Compound & Space group & Case & Method & Result & experiment \\
\hline
ordered CdSnAs$_{0.5}$Sb$_{1.5}$ & C2 & - & SevenNet-l3i5 (machine-learned potential) & lowest optical phonon at the zone centre (negative if imaginary) 28.73 cm⁻¹ & - \\
Ca$_3$PbS$_4$ & P4/mmm & under 2 GPa & r2SCAN & lowest optical phonon at the zone centre (negative if imaginary) 54.37 cm⁻¹; mean electronic relative permittivity 6.789; long-wavelength refractive index (mean over directions) 2.606 & - \\
CaCu$_4$Tl & F-43m & - & vdW-DF-C09 & lowest optical phonon at the zone centre (negative if imaginary) 96.03 cm⁻¹ & - \\
CsReCl$_6$ & R-3 & - & r2SCAN & lowest optical phonon at the zone centre (negative if imaginary) 46.73 cm⁻¹ & - \\
TiIrZnCu & F-43m & - & PBEsol & lowest optical phonon at the zone centre (negative if imaginary) 128.1 cm⁻¹ & - \\
ordered Hg$_{0.5}$Zn$_{0.5}$Te & I-42d & under 4.5 GPa & GAM & lowest optical phonon at the zone centre (negative if imaginary) 23.09 cm⁻¹ & - \\
RbAg$_3$Se$_2$ & P-3m1 & - & PET-MAD-S 1.6 (machine-learned potential) & lowest optical phonon at the zone centre (negative if imaginary) 42.40 cm⁻¹ & - \\
Hf3WAl2 & P-3m1 & - & MACE-MPA-0 (machine-learned potential) & lowest optical phonon at the zone centre (negative if imaginary) 88.19 cm⁻¹ & - \\
Li$_2$ThSnSe$_4$ & P2/m & - & r2SCAN & lowest optical phonon at the zone centre (negative if imaginary) 21.05 cm⁻¹ & - \\
SrMn$_2$P$_2$ & P-3m1 & - & PBEsol & lowest optical phonon at the zone centre (negative if imaginary) 139.8 cm⁻¹ & - \\
cubic diamond (C) & - & sheared by +2.25% between the [001] and [110] axes & PBEsol & lowest optical phonon at the zone centre (negative if imaginary) 1277 cm⁻¹; mean electronic relative permittivity 5.882; long-wavelength refractive index (mean over directions) 2.425 & unstrained C (diamond, Fd-3m): electronic permittivity = 5.66 (square of refractive index), refractive index = 2.419 (at 589 nm, yellow light) \\
HgCdSSe & P63mc & - & PET-OMat-S (machine-learned potential) & lowest optical phonon at the zone centre (negative if imaginary) 20.57 cm⁻¹ & - \\
KClF$_6$ & R-3 & uniaxial [11-20] strain of +1.5% & r2SCAN & lowest optical phonon at the zone centre (negative if imaginary) 60.74 cm⁻¹; mean electronic relative permittivity 2.461; long-wavelength refractive index (mean over directions) 1.569 & - \\
YPb2SbO6 & C2/m & +4.5% shear strain between [001] and [010] & HSE06 & lowest optical phonon at the zone centre (negative if imaginary) -61.81 cm⁻¹ & - \\
RbGaC$_2$O$_6$ & R-3 & at the lattice parameters of RbAlC$_2$O$_6$ & PBEsol & lowest optical phonon at the zone centre (negative if imaginary) 87.26 cm⁻¹; mean electronic relative permittivity 2.836; long-wavelength refractive index (mean over directions) 1.684; birefringence (extraordinary less ordinary index) -0.217 & - \\
MgB2C2 & Pnnm & - & r2SCAN+D3(BJ)-ATM & lowest optical phonon at the zone centre (negative if imaginary) 153.8 cm⁻¹; mean electronic relative permittivity 7.711; long-wavelength refractive index (mean over directions) 2.777 & - \\